Computed values

formula	space group	functional	remark	result
NbS2Cl2	C2/m	r2SCAN+D4	-	net magnetic moment μ 0.00 μ_B/atom
YSc7V8O32	I-42m, tetragonal	HSE06 hybrid DFT	-	mean atomic volume 11.9 Å3/atom
Rb12K12AgO6Cl11	C2, monoclinic	r2SCAN+rVV10	-	mean atomic volume 30.4 Å3/atom
(0 1 1) Rb2BeZnP2 surface	Pmma, orthorhombic	r2SCAN meta-GGA	perhaps lowered by a distortion	E_surf 0.39 J/m^2